{"compound": "Y2BiSbO8(010)", "space_group": "Cmmm, no. 65", "system": "t_film = 3.6 Å", "method": "DFT-LDA", "electron affinity (EA) [eV]": 5.39}
{"compound": "Zr3VIn2C2", "space_group": "P3m1, no. 156", "method": "TASK", "calculated Eg [eV]": 0.00}
{"compound": "ullmannite nickel antimonide sulfide", "system": "As atom occupying a Sb lattice site, substitution level 1/8", "method": "r²SCAN", "density of states within about 0.4 eV of the Fermi energy [states/eV per atom]": 0.458}
{"compound": "GaAl4P2As3(100)", "space_group": "Imm2, no. 44", "system": "t_film = 5.9 Å", "method": "GGA-PBEsol", "E_surf [J m⁻²]": 0.90}
{"compound": "Cu2AsCl(11-20)", "space_group": "P3m1, no. 156", "system": "t_film = 5.0 Å", "method": "GGA-PBEsol", "electron affinity (EA) [eV]": 4.64}
{"compound": "LaPt3Al2(110)", "space_group": "Cmcm, no. 63", "system": "t_film = 6.3 Å", "method": "r²SCAN", "WF [eV]": 3.73}
{"compound": "CoCuSn4", "space_group": "R-3m, no. 166", "method": "r²SCAN", "atomic volume [Å^3/atom]": 20.6}
{"compound": "Ta2Co", "space_group": "I4/mcm, no. 140", "system": "Ir atom occupying a Co lattice site, substitution level 1/8", "method": "r²SCAN", "a-axis lattice constant [Å]": 6.116, "c-axis length [Å]": 4.992, "avg. dopant–NN distance (10 neighbors) [Å]": 2.645, "relative change in volume per atom [%]": 1.756}
{"compound": "V2CAs2", "space_group": "R-3m, no. 166", "system": "sheet, 1-layer slab", "method": "mBEEF", "WF [eV]": 5.31}
{"compound": "In4GaAl3P8", "space_group": "Pm, no. 6", "system": "neutral vacancy on the In sublattice (site 4 of 4), periodic cell with 32 atoms", "method": "HSE", "calculated widest DOS gap near the Fermi level EF [eV]": 1.591, "calculated E_gap (HOMO-LUMO) [eV]": 0.000}
{"compound": "scheelite-type SrMoO4", "space_group": "I41/a", "system": "Sc substituting for Mo, 1 in 4", "method": "AM05", "remark": "doubtful: it includes the strain energy of another functional's geometry", "substitution energy [eV]": 4.99}
{"compound": "SrIrBN", "space_group": "P4/nmm, no. 129", "method": "HSE", "density of states within about 0.4 eV of the Fermi energy [states/eV per atom]": 0.303}